Simulation summary

[DFT-PBEsol] Li4ZnN2 in No. 166: conduction-band effective mass = 0.63 m_0
[DFT (r2SCAN)] RuRh7Pt4 in P-3m1, Al substituting for Pt (site 1 of 2), 6.25% Al: density of states within about 0.4 eV of the Fermi energy = 1.306 states/eV per atom
[vdW-DF2] Zr3V3C in No. 227, nitrogen atom occupying a carbon lattice site, 1-in-4 replacement (remark: doubtful: it includes the strain energy of another functional's geometry): substitution energy E_sub = -2.39 eV
[PET-OMAD-S (machine-learned potential)] Ta2Ru3IrAl2(110) slab in No. 99, 4.3-Å-thick slab: surface energy = 2.24 J m-2
[TM] alpha-Sn in No. 227, platinum substitutional, 1-in-32 replacement (remark: doubtful: it includes the strain energy of another functional's geometry): substitution energy E_sub = 0.71 eV
[WC] BaCaAu10 in No. 47, neutral gold vacancy (site 2 of 5), pure-element reservoirs, 24-atom supercell (remark: doubtful: it includes the strain energy of another functional's geometry): E_f = 1.60 eV
[DFT (r2SCAN)] IrGaAl4(010) slab in No. 141, 4.2-Å-thick slab: surface energy = 1.38 J m-2
[hybrid DFT (HSE06)] RbZn4P3 in No. 166, neutral zinc vacancy (4-fold site), pure-element reservoirs, 32-atom supercell (remark: doubtful: it includes the strain energy of another functional's geometry): E_f = 1.97 eV
[r2SCAN+rVV10] W2Se3Te in No. 25, bismuth atom occupying a tungsten lattice site (site 1 of 4), 1-in-8 replacement: cell length a = 3.471 angstrom, lattice parameter b = 13.32 angstrom, lattice parameter c = 6.005 angstrom, doped-site bond distance d_avg, averaged over the 6 nearest neighbours = 2.760 angstrom, ΔV/V (per-atom volumes) = 5.272 %
[DFT (r2SCAN)] WAl5 in No. 182, bismuth atom occupying an aluminum lattice site (site 3 of 3), 1-in-30 replacement: density of states within about 0.4 eV of the Fermi energy = 0.221 states/eV per atom
[MS0] Sr2PtH4 in No. 139, neutral strontium vacancy, pure-element reservoirs, 35-atom supercell (remark: doubtful: it includes the strain energy of another functional's geometry): E_f = 5.92 eV
[hybrid DFT (HSE06)] YScO3(10-11) slab in No. 148, 9.1-Å-thick slab: average nearest-neighbor distance = 2.045 angstrom, film thickness t from the outermost nuclear positions = 8.467 angstrom, min. internuclear distance = 1.936 angstrom
[r2SCAN+SOC] V4Mo, (0001)-oriented film, film thickness ~9 Å, {111}-oriented with respect to the parent cubic axes: density of states within about 0.2 eV of the Fermi energy = 1.354 states/eV per atom
[HISS] Be7FeCu8 in No. 65, middle dopant pair: density of states within about 0.4 eV of the Fermi energy = 0.207 states/eV per atom, spin polarization ratio near the Fermi energy = -2.72 %, M_tot per cell = 6.407 Bohr magnetons, maximum spin magnetic moment on a single atom = 3.317 Bohr magnetons
[TM] Hf3Zr2Mn in Cmmm: density of states within about 0.2 eV of the Fermi energy = 0.627 states/eV per atom
[DFT-PBEsol] full-Heusler MnCo2Al, nickel atom occupying a manganese lattice site, 1-in-8 replacement: substitution energy E_sub = 0.46 eV
[r2SCAN+D4] Ca2Zn4Ga3Si in P-4m2, neutral Zn vacancy (site 3 of 3), 30-atom cell: density of states within about 0.4 eV of the Fermi energy = 0.280 states/eV per atom
[DFT (r2SCAN)] Au6Ag2Ge(110) slab in No. 65, 13.8-Å-thick slab: surface energy = 0.88 J m-2
[hybrid DFT (HSE06)] NbNiSi in No. 129: computed E_gap = 0.00 eV
[HSEsol] Ag12InSn3 in No. 123, neutral silver vacancy (site 2 of 5), 32-atom simulation cell: density of states within about 0.4 eV of the Fermi energy = 0.297 states/eV per atom
[hybrid DFT (HSE06)] BaAlSiF in No. 129 (remark: doubtful: it includes the strain energy of another functional's geometry): formation enthalpy = -1.74 eV atom⁻¹
[PET-OMat-S (machine-learned potential)] Ca2PtNiN in No. 123, neutral calcium on the platinum site, pure-element reservoirs, 30-atom supercell: E_f = 2.18 eV
[DFT (r2SCAN)] hexagonal delafossite ScCuO2, indium atom occupying a copper lattice site, 1-in-8 replacement: computed maximum gap around the Fermi energy = 1.103 eV, computed HOMO-LUMO energy gap ΔE_HL = 1.103 eV; vs experiment: undoped ScCuO2 (phase not stated): optical gap = 3.3 eV
[optPBE-vdW] CdHfF6, (001) film, about 8 Å thick, with Cl for the outermost F: electron affinity (EA) = 4.92 eV